First-principles data

compound; space group; system; experiment; method; remark; result
Ti4Au4Al3In; Imm2; -; -; GGA-PBEsol; -; "arithmetic mean of the Voigt and Reuss shear moduli 58.26 GPa; Young's modulus (Voigt–Reuss–Hill average) 153.6 GPa; ω_max(Γ) of the simulation cell 340.6 1/cm; enthalpy of mixing ΔH_mix from the P63/mmc end members TiAuAl and TiAuIn 6.847 meV atom⁻¹; Hill-averaged Poisson ratio 0.318; polycrystalline longitudinal sound velocity 4.701 km s⁻¹"
Zr2N2O; C2/m; -; -; GGA-PBEsol; -; volume 14 Å³ per atom
In2Al3Sb5; I-4m2; neutral Al vacancy (site 2 of 2), 30-atom cell, from the pure elements; -; HSE; doubtful: it includes the strain energy of another functional's geometry; energy of formation 3.4 eV
BeCd3S4 (1 0 0); I-42m; 11.2 Å film; -; LDA; -; CBM depth below vacuum 5.6 eV
MgB (11-20); R-3m; 4.7 Å film; -; r²SCAN; -; "mean NN distance 2.037 Å; slab thickness d between the centres of the outermost atoms 3.564 Å; minimum atomic pair distance r_min 1.621 Å"
TaVMo8Si6; C2; neutral vacancy on the silicon sublattice (v_Si) (next to 8 Mo and 2 Si), 32-atom cell, from the pure elements; -; MS-B86bl; doubtful: it includes the strain energy of another functional's geometry; energy of formation 2.3 eV
LiNbO3; Pm; Re substituting for Nb, 1 in 6; undoped LiNbO3 (R3c): band gap = 3.9 eV; HSE; -; "computed largest Eg near the Fermi energy 2.034 eV; computed ε(lowest unoccupied) − ε(highest occupied) 1.527 eV"
CaIn2SnBi2; Pmc21; -; -; r²SCAN; -; DOS within ~0.4 eV of EF 0.415 states/eV per atom
Ba3SiS5; P-43m; -; Ba3SiS5 (Pnma): density = 4.04 g/cm³ (X-ray diffraction); HSE; -; "mass density 3.545 g/cm³; mean NN distance 2.592 Å; cell parameter a 6.551 Å; mean nearest-neighbor distance dNN(S) 2.352 Å"
Zr2Ru3NiSi3; Amm2; -; -; MS1; -; formation energy -0.6 eV atom⁻¹
KCuH2 (1 1 0); C2/m; 4.2 Å film; -; GW (G0W0@PBEsol); -; computed direct band gap 4.273 eV
Cu2CoGeO5; C2/m; -; -; HSE; doubtful; maximum local spin moment 2.703 μ_B
CsAsH2; Cm; neutral vacancy on the cesium sublattice (V_Cs), 48-atom cell; -; HSE; doubtful: the run may have ended in a false, metastable or unconverged electronic or spin state; "computed largest Eg near the Fermi energy 1.587 eV; maximum local spin moment 0.174 μ_B"
Ta2ReS5Se; Cm; 2D slab, 2 layers; -; HSE06+D3(BJ); -; DOS within ~0.2 eV of EF 0.309 states/eV per atom
Ti4C3Bi; P6_3/mmc; substitutional hafnium on the titanium site (Hf_Ti) (6-fold site), 3.12% Hf; -; GGA-PBEsol; -; DOS within ~0.4 eV of EF 0.469 states/eV per atom
BaNiSi; P4/nmm; -; -; rMS-RPBEl; -; DOS within ~0.2 eV of EF 0.673 states/eV per atom
Ag2WSe4; I-42m; 2D slab, 1 layer; -; HISS; -; CBM depth below vacuum 3.8 eV
CsYSnCl6; P312; (11-20) surface, 10.8 Å film; -; r²SCAN; -; ionization potential 6.6 eV
IrGe2; C2/m; -; -; HSE12s; doubtful; DOS within ~0.4 eV of EF 0.268 states/eV per atom
WPd3; Pmmn; (100) surface, 6.8 Å film; -; GGA-PBEsol; -; workfunction 5.1 eV
Fe5MnCoNi5; Cm; -; -; GGA-PBEsol; -; "DOS within ~0.4 eV of EF 1.173 states/eV per atom; spin polarisation near the Fermi level -16.10 %; maximum local spin moment 2.609 μ_B; enthalpy of mixing ΔH_mix from the C2/m end members Fe5Co2Ni5 and Fe5Mn2Ni5 30.90 meV atom⁻¹"
ScPdGa (10-10); P-62m; 12.6 Å film; -; TASK; -; workfunction 3.3 eV
Nb3MoCoNiCu2; Pmm2; -; -; r²SCAN+rVV10; -; "DOS within ~0.4 eV of EF 0.804 states/eV per atom; spin polarisation near the Fermi level 2.84 %; maximum local spin moment 1.448 μ_B"
Y2AuZn; P4/mmm; -; -; MS-PBEl; -; DOS within ~0.4 eV of EF 0.639 states/eV per atom